DFT results

Compound & Space group & Functional & B$_{0}$ [GPa] & expt. \\
\hline
HfTiGe & P-62m, hexagonal & PET-OMat-S (machine-learned potential) & 136 & - \\
Pd2PtAgO6 & Cmmm & MACE-MPA-0 (machine-learned potential) & 154 & - \\
Hf$_{4}$Te$_{3}$Se & C2, monoclinic & PET-OMat-S (machine-learned potential) & 114 & - \\
CdHg$_{4}$SeTe$_{4}$ & P1, triclinic & Stillinger-Weber (force field) & 44 & - \\
LaPd$_{3}$In$_{2}$ & P6$_{3}$/mmc, hexagonal & DFT (PBEsol) & 108 & - \\
Ag$_{3}$InSn$_{2}$ & Cmcm, orthorhombic & PET-MAD-S 1.6 (machine-learned potential) & 55 & - \\
Sc$_{2}$TaNbO$_{8}$ & P2, monoclinic & DFT (PBEsol) & 179 & - \\
Ti$_{3}$FeRh$_{2}$ & P4/mmm, tetragonal & MACE-MPA-0 (machine-learned potential) & 170 & - \\
Rh8IrRuV2 & #12 & MACE-MPA-0 (machine-learned potential) & 273 & - \\
Pb$_{8}$Se$_{3}$S$_{5}$ & P2/m, monoclinic & PET-MAD-S 1.6 (machine-learned potential) & 53 & - \\
Rb$_{2}$NiCl$_{5}$ & I4mm, tetragonal & DFT (PBEsol) & 14 & - \\
CsNaHgTe$_{2}$ & I-4m2, tetragonal & SevenNet-l3i5 (machine-learned potential) & 16 & - \\
MgCd3Te4 & P-43m & DFT (PBEsol) & 40 & - \\
V$_{3}$MoB$_{4}$ & Pm, monoclinic & SevenNet-0 (machine-learned potential) & 279 & - \\
K$_{3}$Na$_{3}$As$_{2}$PH$_{3}$ & R3, rhombohedral & PET-MAD-S 1.6 (machine-learned potential) & 19 & - \\
lead(II) selenide & C2/m, monoclinic & rVV10 & 26 & PbSe (cubic, Fm-3m): bulk modulus = 54 GPa (from single-crystal elastic constants) \\
MgHg$_{3}$SeTe$_{3}$ & Pmm2, orthorhombic & GAM & 29 & - \\
CdHgZn$_{2}$S$_{3}$Se & Cm, monoclinic & HSE06 hybrid DFT & 63 & - \\
aluminum antimonide & - & HSE06 hybrid DFT & 56 & bulk modulus = 58 GPa (zincblende) \\
RhPdAgIn & F-43m, cubic & MACE-MPA-0 (machine-learned potential) & 130 & - \\
CaPtGa$_{2}$ & Cmcm, orthorhombic & PET-OMAD-S (machine-learned potential) & 72 & - \\
Ba$_{3}$Sr$_{3}$Sn$_{2}$PbGe$_{3}$ & C2, monoclinic & PET-OMAD-S (machine-learned potential) & 30 & - \\
CdSn$_{3}$Se$_{4}$ & R-3m, rhombohedral & DFT (PBEsol) & 60 & - \\
TaNbW$_{2}$ & Fm-3m, cubic & PET-OMAD-S (machine-learned potential) & 224 & - \\
MgZn3Ge2O8 & R-3m & DFT (PBEsol) & 183 & - \\
HgZnSTe & Cm, monoclinic & Stillinger-Weber (force field) & 63 & - \\
Sc6O5 & C2/m & DFT (PBEsol) & 167 & - \\
Cd$_{3}$ZnHgSeTe$_{4}$ & Pm, monoclinic & PET-MAD-S 1.6 (machine-learned potential) & 41 & - \\
Ba$_{4}$NaAgLi$_{2}$Te$_{4}$F$_{4}$ & I-42m, tetragonal & PET-MAD-S 1.6 (machine-learned potential) & 38 & - \\
SnCSi$_{6}$ & I2$_{1}$2$_{1}$2$_{1}$, orthorhombic & PET-MAD-S 1.6 (machine-learned potential) & 93 & - \\
BaSb$_{2}$B$_{2}$O$_{7}$ & R32, rhombohedral & DFT (PBEsol) & 82 & - \\
Ba$_{3}$Pd$_{4}$Zn$_{4}$ & I-43m, cubic & MACE-MPA-0 (machine-learned potential) & 47 & - \\